Computed values

vdW-DF3-opt2 predicts that NaCd2AlS4 (space group I-42m) (on the lattice of NaMg2AlS4) (remark: without LO-TO splitting) has a highest zone-center phonon frequency of 468 cm⁻¹. DFT (PBEsol) predicts that Hf4N (space group Pm-3m, No. 221) (remark: without LO-TO splitting) has a highest zone-center phonon frequency of 507 cm⁻¹. r2SCAN meta-GGA predicts that Ba2O6SnTa (space group P4/mmm, No. 123) (remark: without LO-TO splitting) has a highest zone-center phonon frequency of 635 cm⁻¹. r2SCAN+D3(BJ) gives CdF6Tl (space group P-1, No. 2) (remark: without LO-TO splitting) a highest zone-center phonon frequency of 469 cm⁻¹. PET-OMat-S (machine-learned potential) predicts that ordered Zr0.5Ti0.5Zn2 (space group F-43m, No. 216) (remark: without LO-TO splitting) has a highest zone-center phonon frequency of 288 cm⁻¹. r2SCAN meta-GGA gives CsI3Zn (space group Cmc21, No. 36) (remark: without LO-TO splitting) a highest zone-center phonon frequency of 195 cm⁻¹. SevenNet-l3i5 (machine-learned potential) predicts that In6GaP4As3 (space group R3m) (remark: without LO-TO splitting) has a highest zone-center phonon frequency of 335 cm⁻¹. r2SCAN+D3(BJ) gives NbSe4Ti (space group P2/m, No. 10) (remark: without LO-TO splitting) a highest zone-center phonon frequency of 315 cm⁻¹. r2SCAN meta-GGA predicts that CdCl6NaRbSn (space group R3, No. 146) (remark: without LO-TO splitting) has a highest zone-center phonon frequency of 259 cm⁻¹. r2SCAN meta-GGA gives CsCl-type AlFe (remark: without LO-TO splitting) a highest zone-center phonon frequency of 365 cm⁻¹. rVV10 predicts that tetragonal CHN (at 3 GPa) (remark: without LO-TO splitting) has a highest zone-center phonon frequency of 3098 cm⁻¹. HSE06+D3 gives AsClSe (space group P3m1, No. 156) (at 3 GPa) (remark: without LO-TO splitting) a highest zone-center phonon frequency of 300 cm⁻¹. DFT (PBEsol) predicts that AlAu2LiZn (space group P3m1, No. 156) (remark: without LO-TO splitting) has a highest zone-center phonon frequency of 429 cm⁻¹. DFT (PBEsol) predicts that As3In4N (space group R3m, No. 160) (remark: without LO-TO splitting) has a highest zone-center phonon frequency of 485 cm⁻¹. DFT (PBEsol) gives Sr2OTe (space group P4/nmm) (remark: without LO-TO splitting) a highest zone-center phonon frequency of 395 cm⁻¹. DFT (PBEsol) predicts that CoFe2Ge (space group P4/mmm, No. 123) (remark: without LO-TO splitting) has a highest zone-center phonon frequency of 293 cm⁻¹.